DFT results

Within r2SCAN, the (2-12) surface of CdAl3PbAs5 (space group P1) is found to have a surface energy per unit area of 0.7 J m-2.